Within DFT-HSE06, W3ReS2Se6 in Pm (remark: doubtful: the cell's symmetry or starting geometry may have kept it from a lower structure) is found to have a mean density of states in a window of roughly ±0.4 eV centred on E_F of 0.158 states/eV per atom.

Ga substituting for Sn (site 2 of 4) in Sn4Si3Ge5 in Cm (12.5% Ga) was studied in DFT (LDA), where its mean density of states in a window of roughly ±0.4 eV centred on E_F equals 0.125 states/eV per atom.

Within TM, MgScIrPt in P4mm is found to have a mean density of states in a window of roughly ±0.4 eV centred on E_F of 0.261 states/eV per atom.

Within DFT-HSE06, C substituting for N in La6In2N in Fm-3m (1 in 4) is found to have a mean density of states in a window of roughly ±0.4 eV centred on E_F of 0.723 states/eV per atom.

Within DFT-HSE06, neutral antisite Cu on the Te sublattice in hexagonal Sc6CuTe2 (scandium copper telluride) in P-62m, hexagonal (supercell of 27 atoms) is found to have a mean density of states in a window of roughly ±0.4 eV centred on E_F of 0.833 states/eV per atom.

A neutral Ti vacancy in MgTi2Rh3 in P4/mmm (24-atom cell) was studied in DFT-r2SCAN, where its mean density of states in a window of roughly ±0.4 eV centred on E_F equals 0.435 states/eV per atom.

Within OFR2, MgLa2Si2 in P4/mbm is found to have a mean density of states in a window of roughly ±0.4 eV centred on E_F of 0.398 states/eV per atom.

Within DFT-PBEsol, Zn substituting for Ag in Fe2AgS3 in Cmce (1 in 4) is found to have a mean density of states in a window of roughly ±0.4 eV centred on E_F of 0.727 states/eV per atom.